With LDA, we obtain for In2Bi (space group P-6m2) an electronic density of states near the Fermi level (within about 0.2 eV) of 0.463 states/eV per atom and a mean carrier speed at the Fermi energy of 10.02 10⁵ m/s.
Calculations on a Bi(Si) center (next to 4 Mo, 2 Si and 4 W) in orthorhombic W2Mo3Si3 (space group Ibam, #72) (16.7% Bi-doped) with r2SCAN yield an electronic density of states near the Fermi level (within about 0.4 eV) of 0.608 states/eV per atom.
Calculations on orthorhombic ordered Ga0.5Al0.5As0.5Sb0.5 (space group Pmm2, #25) (-3% biaxial strain in the (001) plane, {001} in the parent tetragonal cell) with PBE yield a calculated HOMO-LUMO gap of 0.037 eV.
Calculations on the (010) surface plane of orthorhombic CoNiB2 (space group Amm2, #38) (d_slab = 7.2 Å) with PBEsol yield a surface energy of 3.2 J/m².
With r2SCAN, we obtain for a C(i)^0 center in Hf2InC MAX phase (relative to the pure elements, supercell of 32 atoms) an E_f of 2.6 eV.
Calculations on tetragonal RhNiAl2 (space group P4/mmm, #123) with LDA (remark: doubtful: it includes the strain energy of another functional's geometry) yield a formation enthalpy of -0.9 eV atom⁻¹.
As measured, GaTe (C2/m) has an ionisation energy of 4.95 eV. With PBE+D3(BJ), we obtain for an ultrathin sheet of rhombohedral GaTe (space group R3m, #160) (2 layers thick) (remark: doubtful) an ionisation energy of 4.9 eV.
With PBE, we obtain for a Ta(Mo)^0 center in hexagonal MoTaS2Se2 (space group P-6m2, #187) (24 atoms/cell) (remark: doubtful) an electronic density of states near the Fermi level (within about 0.4 eV) of 0.510 states/eV per atom.
With PBEsol, we obtain for the (11-20) surface plane of rhombohedral AuAg (space group R-3m, #166) (d_slab = 4.4 Å) (remark: doubtful: it includes the strain energy of another functional's geometry) a surface energy of 1.3 J/m².
Calculations on the (010) surface plane of monoclinic GeSi2N4 (space group P2_1/m, #11) (d_slab = 4.4 Å) with LDA yield an electron affinity of 5.6 eV.
Calculations on a V(In)^0 center (site 2 of 3) in monoclinic ordered In0.5Ga0.5P (space group Pm, #6) (relative to the pure elements, supercell of 24 atoms) with TPSS (remark: doubtful: it includes the strain energy of another functional's geometry) yield an E_f of 3.3 eV.
Calculations on an ultrathin sheet of monoclinic ordered MoS1.5Se0.5 (space group Cm, #8) (1 layer thick) with PBE+D3(BJ) yield a formation enthalpy of -0.8 eV atom⁻¹.
Calculations on a sheet of WMoO6 (space group Pmn21) (2 layers) with HSE06@PBE yield an ionisation energy of 9.3 eV.
With PBE, we obtain for a V(S)^0 center (4-fold site) in rhombohedral AgScS2 (space group R3m, #160) (28 atoms/cell) a mean radial displacement of the defect's first coordination shell (positive outward) of -0.422 angstrom and a max. displacement of host atoms of 1.878 angstrom.
With r2SCAN, we obtain for the (001) surface plane of monoclinic PdNiSi2 (space group P2_1/m, #11) (d_slab = 5.9 Å) (remark: doubtful: it includes the strain energy of another functional's geometry) a surface energy of 1.8 J/m².
Calculations on a Se(S) center in hexagonal NbSnS2 (space group P6_3/mmc, #194) (site fraction 1/16) with PBEsol yield a unit-cell parameter a of 3.302 angstrom, a cell parameter along the c axis of 17.38 angstrom, a doped-site bond distance d_avg, averaged over the 3 nearest neighbours of 2.562 angstrom and an atomic volume change ΔΩ/Ω0 of 0.741 %.